Calculated properties

1. rock-salt MgSe [Fm-3m], C substituting for Se, 1 in 27: hybrid DFT (HSE06) total spin magnetic moment of the cell 2 μ_B, largest atomic spin magnetic moment 0.676 μ_B
2. ZrVAt6 [P-31m], neutral Zr interstitial, 24-atom cell: MGGAC total spin magnetic moment of the cell 8.982 μ_B, largest atomic spin magnetic moment 2.603 μ_B
3. Hg2Zn5S6Te [R3m, No. 160], Bi on the S site (site 2 of 6), site fraction 1/18: hybrid DFT (HSE06) (remark: doubtful) total spin magnetic moment of the cell 0.000 μ_B, largest atomic spin magnetic moment 0.043 μ_B
4. ordered AlP0.5As0.5 [P3m1, No. 156], neutral vacant P site (site 2 of 4), 64-atom supercell: r2SCAN+D4 (remark: doubtful: the moment doesn't fit the electron count, so bands are partly filled on this k-mesh) total spin magnetic moment of the cell 0.778 μ_B, largest atomic spin magnetic moment 0.078 μ_B
5. Ta2O5 [Cmmm], Pd substituting for Ta, 12.5% Pd: MS0 total spin magnetic moment of the cell 1 μ_B, largest atomic spin magnetic moment 0.297 μ_B
6. BiN9 [P-1, No. 2], neutral vacant N site (site 9 of 9), 40-atom supercell: optB88-vdW total spin magnetic moment of the cell 1 μ_B, largest atomic spin magnetic moment 0.342 μ_B
7. CsFeCl4 [Pnma, No. 62], neutral Li at an interstitial site, 24-atom supercell: DFT (r2SCAN) total spin magnetic moment of the cell 19 μ_B, largest atomic spin magnetic moment 3.883 μ_B
8. ordered Mg0.5Zn0.5O [Pmc21, No. 26], N on the O site (next to 3 Mg and 1 Zn), site fraction 1/16: DFT (PBEsol) total spin magnetic moment of the cell 1 μ_B, largest atomic spin magnetic moment 0.512 μ_B
9. BaCu3O4 [Cmmm], Lu substituting for Ba, 1 in 4: DFT (r2SCAN) (remark: doubtful: the moment doesn't fit the electron count, so bands are partly filled on this k-mesh) total spin magnetic moment of the cell 3.895 μ_B, largest atomic spin magnetic moment 0.558 μ_B
10. Y3In3Ga2N8 [Pm], neutral In vacancy (site 3 of 3), 32-atom cell: DFT (r2SCAN) total spin magnetic moment of the cell 3 μ_B, largest atomic spin magnetic moment 0.742 μ_B
11. CrHfCN [P3m1, No. 156], neutral vacant Hf site (next to 3 C and 3 N), 48-atom supercell: hybrid DFT (HSE06) total spin magnetic moment of the cell 31.29 μ_B, largest atomic spin magnetic moment 2.666 μ_B
12. InAl2NAs2 [I-4m2, No. 119], neutral vacant N site, 30-atom supercell: DFT (PBEsol) (remark: doubtful) total spin magnetic moment of the cell 0.247 μ_B, largest atomic spin magnetic moment 0.014 μ_B